Calculated properties

SrPbSeO₆ (space group No. 149) was studied in DFT-PBEsol, where its bulk modulus B equals 91 GPa.
Sc₆YBiO₁₂ (scandium yttrium bismuth oxide) (space group No. 148) was studied in HSEsol, where its bulk modulus B equals 168 GPa.
Within DFT-PBEsol, RbMgAgTe₂ (rubidium magnesium silver telluride) (space group No. 119) is found to have a bulk modulus B of 23 GPa.
Within DFT-HSE06, intermetallic SrLi₂PtPb (space group No. 107) is found to have a bulk modulus B of 36 GPa.
Within DFT-PBEsol, TaNbN2 (space group Pmm2) is found to have a bulk modulus B of 350 GPa.
Within DFT-PBEsol, Ca3PdAs4 (space group Immm) is found to have a bulk modulus B of 58 GPa.
Within DFT-PBEsol, NaCd₂GaSe₄ (sodium cadmium gallium selenide) (space group No. 82) is found to have a bulk modulus B of 44 GPa.
Within DFT-PBEsol, MgCd₂Zn₃Se₆ (magnesium cadmium zinc selenide) (space group No. 156) is found to have a bulk modulus B of 56 GPa.
Within DFT-PBEsol, intermetallic Ti₂W (space group No. 139) is found to have a bulk modulus B of 152 GPa.
Within DFT-PBEsol, In4PAsSb2 (space group P-4m2) is found to have a bulk modulus B of 50 GPa.
TiRuGe (titanium ruthenium germanide) (space group No. 189) was studied in DFT-PBEsol, where its bulk modulus B equals 203 GPa.
Ti3VCN3 (space group P4mm) was studied in PET-MAD-S 1.6 (machine-learned potential), where its bulk modulus B equals 256 GPa.
Al₃As₂Sb (space group No. 119) was studied in DFT-HSE06, where its bulk modulus B equals 67 GPa.
CsRbK₂ZnAs₂ (space group No. 160) was studied in MACE-MPA-0 (machine-learned potential), where its bulk modulus B equals 12 GPa.
KNaYScSe₄ (space group No. 10) was studied in PET-OMAD-S (machine-learned potential), where its bulk modulus B equals 41 GPa.
Sc₃InN₄ (scandium indium nitride) (space group No. 47) was studied in PET-OMAD-S (machine-learned potential), where its bulk modulus B equals 196 GPa.
rocksalt LaP (space group No. 225) was studied in DFT-PBEsol, where its bulk modulus B equals 78 GPa. Experimentally, LaP (Fm-3m) has a bulk modulus of 67 GPa.
Pb₅CdS₆ (lead cadmium sulfide) (space group No. 12) was studied in DFT-PBEsol, where its bulk modulus B equals 61 GPa.
K₂Al₂Po₃Te (space group No. 42) was studied in PET-MAD-S 1.6 (machine-learned potential), where its bulk modulus B equals 20 GPa.
Within DFT-r2SCAN, intermetallic LaMo₅ (space group No. 123) is found to have a bulk modulus B of 147 GPa.
Within GFN1-xTB (tight binding), Ti₃MoC₂N₂ (space group No. 65) is found to have a bulk modulus B of 227 GPa.
Ba₃GeO₅ (space group No. 215) was studied in SevenNet-l3i5 (machine-learned potential), where its bulk modulus B equals 71 GPa.
NaLiS (sodium lithium sulfide) (space group No. 216) was studied in PET-OMAD-S (machine-learned potential), where its bulk modulus B equals 44 GPa.
Within DFT-PBEsol, CaGaInS4 (space group P4/nbm) is found to have a bulk modulus B of 41 GPa.
Cd2HgSTe2 (space group Cm) was studied in PET-OMAD-S (machine-learned potential), where its bulk modulus B equals 45 GPa.
Zn3Se2Te (space group I-4m2) was studied in DFT-PBEsol, where its bulk modulus B equals 59 GPa.
Within DFT-PBEsol, LaSc₂Ga₂N₅ (lanthanum scandium gallium nitride) (space group No. 166) is found to have a bulk modulus B of 186 GPa.
Mg2ZnN2 (space group C2/m) was studied in DFT-HSE06, where its bulk modulus B equals 102 GPa.
La₂YScO₆ (lanthanum yttrium scandium oxide) (space group No. 146) was studied in DFT-PBEsol, where its bulk modulus B equals 130 GPa.
Hf₂VIrO₈ (hafnium vanadium iridium oxide) (space group No. 35) was studied in DFT-r2SCAN, where its bulk modulus B equals 245 GPa.
Within DFT-PBEsol, Sc₃AlB₈ (scandium aluminum boride) (space group No. 191) is found to have a bulk modulus B of 202 GPa.
Within DFT-PBEsol, AlScIn2N4 (space group Cmmm) is found to have a bulk modulus B of 202 GPa.